Simulation summary

Ta2CrRu [Fm-3m] | LAK | energy of formation -0.25 eV per atom
CaLaPd2As2 [P-3m1], +3.6% uniaxial strain along [11-20] | DFT (PBEsol) (remark: doubtful) | energy relative to the unstrained cell 8.464 meV/atom
Nb2PtPd [P4/mmm] | r2SCAN meta-GGA | resistivity from phonons at 300 K (in the basal plane) 12.44 μΩ cm | resistivity from phonons at 300 K (along c) 9.837 μΩ cm | electron-phonon coupling constant λ 0.410 | electrons' mean free path at 300 K 7.832 nm
BiInSe2 [R-3m] | r2SCAN meta-GGA | bulk modulus 37 GPa
Cd3S2Se [R3m] | MACE-MPA-0 (machine-learned potential) | volume 27.6 Å³ per atom
dipotassium disulfide [P63/mmc] | HSE06 hybrid DFT | volume 30.7 Å³ per atom
ZnWSe4 [C2/c] | rVV10 | lowest optical phonon at the zone centre (negative if imaginary) 22.64 cm⁻¹
K2NbAsO6 [Fm-3m] | DFT (PBEsol) (remark: doubtful) | hole mass (harmonic mean over directions) 1.335 m_e
FeCoAl2 [Fm-3m], at 5 GPa | EAM (force field) | volume 12.7 Å³ per atom
aluminium diboride [P6/mmm], +1% uniaxial strain along [0001] | r2SCAN meta-GGA | lowest optical phonon at the zone centre (negative if imaginary) 291.4 cm⁻¹
manganic fluoride [Pm-3m] | WC | largest spin moment on one atom 3.663 μB [measured: MnF3 (monoclinic, C2/c): ordered moment 4 μB (for Mn, 4.2 K)]
YSc3Al4Ge4 [Cm] | DFT (PBEsol) | longitudinal speed of sound in a polycrystal 5.985 km/s | transverse speed of sound in a polycrystal 3.490 km/s | elastic Debye temperature 438.4 K
TiHfAu [P-3m1], on the lattice of TiNbAu | DFT (PBEsol) (remark: doubtful) | resistivity at 300 K 104.0 μΩ cm
Ag2Ga2TeSe3 [C2] | HSE06 hybrid DFT | energy of formation -0.53 eV per atom
MgAl2O4 spinel [Fd-3m] | GW (G0W0 from r2SCAN) | calculated band gap 8.33 eV
VAl [P21/m] | SCAN+rVV10 | volume 14.0 Å³ per atom
SrMg2Ag4 [I4/mmm] | r2SCAN meta-GGA | calculated band gap 0.00 eV
TiTa4Mo [C2/m] | r2SCAN meta-GGA (remark: without LO-TO splitting) | top optical phonon 242 cm⁻¹
BaAuGaSn2 [I4mm] | DFT (PBEsol) | elastic constant C33 89.30 GPa | elastic constant C44 38.24 GPa | Drude plasma energy (mean over directions) 5.009 eV | Drude plasma energy (in the basal plane) 5.568 eV | Drude plasma energy (along c) 3.644 eV | resistivity times mean free path, ρλ (mean over directions) 17.55 10⁻¹⁶ Ω m²
NbTaMo4 [Cmmm] | HSE06 hybrid DFT | calculated band gap 0.00 eV
In4BP5 [R3m] | DFT-LDA | density of states within about 0.2 eV of the Fermi level 0.034 states/eV per atom
InGaAlN3 [Cm], +1.6% biaxial strain in the (010) plane | r2SCAN meta-GGA | calculated band gap 1.44 eV
Na2MnSnCl6 [R3] | HISS | elastic Debye temperature 224.8 K
CaHgBr2 [R-3m] | r2SCAN+rVV10 | volume 39.4 Å³ per atom
Ta8MnMo [P-1], at 10 GPa | rev-vdW-DF2 | density of states within about 0.2 eV of the Fermi level 0.872 states/eV per atom
TlGaCl6 [R-3] | PET-MAD-S 1.6 (machine-learned potential) | bulk modulus 34 GPa
Be3N2 [P63/mmc], +2.4% biaxial strain in the (0001) plane | HSE06 hybrid DFT | lowest optical phonon at the zone centre (negative if imaginary) 200.7 cm⁻¹
GaAlPSb [Pmc21] | DFT (PBEsol) | shear modulus (Hill average) 36.48 GPa | Young's modulus (Hill average) 92.40 GPa | Poisson's ratio (Hill average) 0.266 | Vickers hardness (empirical estimate) 5.509 GPa | longitudinal speed of sound in a polycrystal 5.178 km/s
Y5InN6 [P2/m], +1.6% biaxial strain in the (010) plane | HSE06 hybrid DFT (remark: without LO-TO splitting) | top optical phonon 577 cm⁻¹
zinc monosulfide [R3m], +3% biaxial strain in the (0001) plane | DFT (PBEsol) | energy relative to the unstrained cell 16.27 meV/atom | mean in-plane stress, positive in tension 4.347 GPa
Mg2Hg2S3Se [P3m1] | GLLB-SC | calculated band gap 1.11 eV
KPt2P2 [I4/mmm] | PET-MAD-S 1.6 (machine-learned potential) | bulk modulus 36 GPa